Calculated properties

- Zr3Ti3Au2 (Pmm2), neutral Au vacancy (site 2 of 2), 32-atom cell, from the pure elements: PBEsol energy of formation 4.21 eV
- trigonal ordered Cd$_{0.375}$Zn$_{0.625}$S$_{0.5}$Se$_{0.5}$ (P3m1, trigonal), neutral Se on the S site (SeS) (site 1 of 4), 48-atom host supercell, chemical potentials taken from the elemental phases: r²SCAN energy of formation 0.10 eV
- rhombohedral BSiPN$_{4}$ (R3, rhombohedral), neutral P-site vacancy (VP), 49-atom host supercell, chemical potentials taken from the elemental phases: SevenNet-l3i5 (machine-learned potential) energy of formation 6.90 eV
- MgCd2Zn3Se6 (Cm), neutral Zn vacancy (site 3 of 3), 36-atom cell, from the pure elements: LDA (remark: doubtful: it includes the strain energy of another functional's geometry) energy of formation 3.52 eV
- MgNiSi (P4/nmm), neutral Ni-on-Mg antisite, 48-atom cell, from the pure elements: r²SCAN energy of formation 1.01 eV
- K2MoO3S (C2/m), neutral S vacancy, 28-atom cell, from the pure elements: r2SCAN+D3(BJ)-ATM energy of formation 3.47 eV
- tetragonal CoNi$_{2}$AgAl$_{4}$ (P4/mmm, tetragonal), neutral Al on the Co site (AlCo), 32-atom host supercell, chemical potentials taken from the elemental phases: HSE06 (remark: doubtful: it includes the strain energy of another functional's geometry) energy of formation 2.76 eV
- monoclinic Pd$_{7}$Cu$_{3}$ (C2/m, monoclinic), neutral Pd-site vacancy (VPd) (site 2 of 4), in the palladium-rich limit, using a cell of 30 atoms: LDA (remark: doubtful: it includes the strain energy of another functional's geometry) energy of formation 2.01 eV
- InAl3As2Sb2 (Cmm2), neutral In vacancy, 32-atom cell, from the pure elements: r²SCAN energy of formation 3.02 eV
- Cd3Zn5S5Se3 (Cm), neutral Cd-on-Zn antisite (site 3 of 5), 32-atom cell, from the pure elements: PBEsol energy of formation 0.34 eV
- monoclinic Sr$_{6}$SeTe$_{5}$ (C2/m, monoclinic), neutral Te-site vacancy (VTe) (site 1 of 3), 36-atom host supercell, chemical potentials taken from the elemental phases: r²SCAN energy of formation 4.63 eV
- Ti5C3P2 (R-3m), neutral Ti vacancy (site 1 of 3), 40-atom cell, from the pure elements: PET-OMat-S (machine-learned potential) energy of formation 7.04 eV